Simulation summary

[r²SCAN] melilite-type Pr₂Be₂GeO₇: band edge's slope at 300 K (valence edge at a fixed lattice) = 0.43 meV/K, band edge's zero point shift (valence edge at a fixed lattice) = 343 meV, band edge's shift at 300 K (valence edge at a fixed lattice) = 410 meV
[r²SCAN] CuAu-ordered InGaP2 [P-4m2]: band edge's slope at 300 K (valence edge at a fixed lattice) = 0.12 meV/K, band edge's zero point shift (valence edge at a fixed lattice) = 25 meV, band edge's shift at 300 K (valence edge at a fixed lattice) = 49 meV
[r²SCAN] SrB₂Se₆ [Cmc2₁]: band edge's slope at 300 K (conduction edge at a fixed lattice) = -0.54 meV/K, band edge's zero point shift (conduction edge at a fixed lattice) = -88 meV, band edge's shift at 300 K (conduction edge at a fixed lattice) = -204 meV
[r²SCAN] In₇AlP₈ [F4̄3m]: band edge's slope at 300 K (conduction edge at a fixed lattice) = -0.16 meV/K, band edge's zero point shift (conduction edge at a fixed lattice) = -25 meV, band edge's shift at 300 K (conduction edge at a fixed lattice) = -61 meV
[r²SCAN] IrSbTe [P2₁3]: band edge's slope at 300 K (valence edge at a fixed lattice) = 0.18 meV/K, band edge's zero point shift (valence edge at a fixed lattice) = 24 meV, band edge's shift at 300 K (valence edge at a fixed lattice) = 62 meV
[r²SCAN] chalcopyrite copper aluminum disulfide: band edge's slope at 300 K (valence edge at a fixed lattice) = 0.05 meV/K, band edge's zero point shift (valence edge at a fixed lattice) = 43 meV, band edge's shift at 300 K (valence edge at a fixed lattice) = 46 meV
[r²SCAN] wurtzite boron phosphide: band edge's slope at 300 K (conduction edge at a fixed lattice) = -0.07 meV/K, band edge's zero point shift (conduction edge at a fixed lattice) = -58 meV, band edge's shift at 300 K (conduction edge at a fixed lattice) = -66 meV
[r²SCAN] beta-strontium orthosilicate: band edge's slope at 300 K (conduction edge at a fixed lattice) = -0.49 meV/K, band edge's zero point shift (conduction edge at a fixed lattice) = -207 meV, band edge's shift at 300 K (conduction edge at a fixed lattice) = -292 meV
[r²SCAN] CdZn3Se4 [Amm2]: band edge's slope at 300 K (valence edge at a fixed lattice) = 0.15 meV/K, band edge's zero point shift (valence edge at a fixed lattice) = 33 meV, band edge's shift at 300 K (valence edge at a fixed lattice) = 65 meV
[r²SCAN] Cu₂BeSnTe₄ [I4̄]: band edge's slope at 300 K (conduction edge at a fixed lattice) = -0.14 meV/K, band edge's zero point shift (conduction edge at a fixed lattice) = -14 meV, band edge's shift at 300 K (conduction edge at a fixed lattice) = -49 meV
[r²SCAN] ilmenite-type CuVO₃ [R3̄]: band edge's slope at 300 K (conduction edge at a fixed lattice) = -0.18 meV/K, band edge's zero point shift (conduction edge at a fixed lattice) = -70 meV, band edge's shift at 300 K (conduction edge at a fixed lattice) = -99 meV
[r²SCAN] Sn2OF5 [C2/m]: band edge's slope at 300 K (conduction edge at a fixed lattice) = -0.65 meV/K, band edge's zero point shift (conduction edge at a fixed lattice) = -222 meV, band edge's shift at 300 K (conduction edge at a fixed lattice) = -347 meV
[r²SCAN] gahnite (zinc aluminate): band edge's slope at 300 K (conduction edge at a fixed lattice) = -0.19 meV/K, band edge's zero point shift (conduction edge at a fixed lattice) = -197 meV, band edge's shift at 300 K (conduction edge at a fixed lattice) = -222 meV
[r²SCAN] chalcopyrite CdGeP2 [I-42d]: band edge's slope at 300 K (conduction edge at a fixed lattice) = -0.18 meV/K, band edge's zero point shift (conduction edge at a fixed lattice) = -29 meV, band edge's shift at 300 K (conduction edge at a fixed lattice) = -66 meV
[r²SCAN] SrMg₂(PO₄)₂ [P3̄]: band edge's slope at 300 K (conduction edge at a fixed lattice) = -0.48 meV/K, band edge's zero point shift (conduction edge at a fixed lattice) = -231 meV, band edge's shift at 300 K (conduction edge at a fixed lattice) = -321 meV
[r²SCAN] Hf₃ZrO₈ [P1̄]: band edge's slope at 300 K (conduction edge at a fixed lattice) = -0.14 meV/K, band edge's zero point shift (conduction edge at a fixed lattice) = -219 meV, band edge's shift at 300 K (conduction edge at a fixed lattice) = -234 meV
[r²SCAN] TiS3 [P21/m]: band edge's slope at 300 K (valence edge at a fixed lattice) = 0.14 meV/K, band edge's zero point shift (valence edge at a fixed lattice) = 34 meV, band edge's shift at 300 K (valence edge at a fixed lattice) = 60 meV
[r²SCAN] α-cadmium diphosphide: band edge's slope at 300 K (valence edge at a fixed lattice) = 0.19 meV/K, band edge's zero point shift (valence edge at a fixed lattice) = 29 meV, band edge's shift at 300 K (valence edge at a fixed lattice) = 70 meV
[r²SCAN] skutterudite iridium triantimonide: band edge's slope at 300 K (valence edge at a fixed lattice) = 0.09 meV/K, band edge's zero point shift (valence edge at a fixed lattice) = 12 meV, band edge's shift at 300 K (valence edge at a fixed lattice) = 32 meV
[r²SCAN] CaZn₂As₂ [P3̄m1]: band edge's slope at 300 K (conduction edge at a fixed lattice) = -0.12 meV/K, band edge's zero point shift (conduction edge at a fixed lattice) = -23 meV, band edge's shift at 300 K (conduction edge at a fixed lattice) = -50 meV
[r²SCAN] 1T-hafnium disulfide: band edge's slope at 300 K (valence edge at a fixed lattice) = 0.09 meV/K, band edge's zero point shift (valence edge at a fixed lattice) = 67 meV, band edge's shift at 300 K (valence edge at a fixed lattice) = 78 meV
[r²SCAN] Pb7SnTe8 [Fm-3m]: band edge's slope at 300 K (conduction edge at a fixed lattice) = -0.06 meV/K, band edge's zero point shift (conduction edge at a fixed lattice) = -14 meV, band edge's shift at 300 K (conduction edge at a fixed lattice) = -29 meV
[r²SCAN] Y3ScO6 [R-3]: band edge's slope at 300 K (conduction edge at a fixed lattice) = -0.44 meV/K, band edge's zero point shift (conduction edge at a fixed lattice) = -226 meV, band edge's shift at 300 K (conduction edge at a fixed lattice) = -297 meV
[r²SCAN] KMgBr₂Cl [P2₁/m]: band edge's slope at 300 K (conduction edge at a fixed lattice) = -0.50 meV/K, band edge's zero point shift (conduction edge at a fixed lattice) = -103 meV, band edge's shift at 300 K (conduction edge at a fixed lattice) = -214 meV
[r²SCAN] Ag2CdZn3Ga2S8 [P1]: band edge's slope at 300 K (conduction edge at a fixed lattice) = -0.19 meV/K, band edge's zero point shift (conduction edge at a fixed lattice) = -44 meV, band edge's shift at 300 K (conduction edge at a fixed lattice) = -84 meV
[r²SCAN] argutite (germanium dioxide): band edge's slope at 300 K (conduction edge at a fixed lattice) = -0.12 meV/K, band edge's zero point shift (conduction edge at a fixed lattice) = -141 meV, band edge's shift at 300 K (conduction edge at a fixed lattice) = -157 meV
[r²SCAN] β-gallium(II) sulfide: band edge's slope at 300 K (valence edge at a fixed lattice) = 0.11 meV/K, band edge's zero point shift (valence edge at a fixed lattice) = 39 meV, band edge's shift at 300 K (valence edge at a fixed lattice) = 59 meV
[r²SCAN] Al₅P₃Se₃ [Pmm2]: band edge's slope at 300 K (valence edge at a fixed lattice) = 0.36 meV/K, band edge's zero point shift (valence edge at a fixed lattice) = 73 meV, band edge's shift at 300 K (valence edge at a fixed lattice) = 149 meV
[r²SCAN] MgCdTe₂ [P3m1]: band edge's slope at 300 K (conduction edge at a fixed lattice) = -0.23 meV/K, band edge's zero point shift (conduction edge at a fixed lattice) = -22 meV, band edge's shift at 300 K (conduction edge at a fixed lattice) = -81 meV
[r²SCAN] silver(III) oxide [Fdd2]: band edge's slope at 300 K (conduction edge at a fixed lattice) = -0.12 meV/K, band edge's zero point shift (conduction edge at a fixed lattice) = -32 meV, band edge's shift at 300 K (conduction edge at a fixed lattice) = -55 meV
[r²SCAN] tin selenide [P2₁/m] (remark: The slope is steeper than 3 meV/K, far beyond any that we have tested, so it's doubtful; By 300 K the gap moves by over half of itself, which is too much for a theory of second order): band edge's slope at 300 K (valence edge at a fixed lattice) = 1.57 meV/K, band edge's zero point shift (valence edge at a fixed lattice) = 60 meV, band edge's shift at 300 K (valence edge at a fixed lattice) = 482 meV
[r²SCAN] wurtzite silicon carbide: band edge's slope at 300 K (conduction edge at a fixed lattice) = -0.09 meV/K, band edge's zero point shift (conduction edge at a fixed lattice) = -92 meV, band edge's shift at 300 K (conduction edge at a fixed lattice) = -103 meV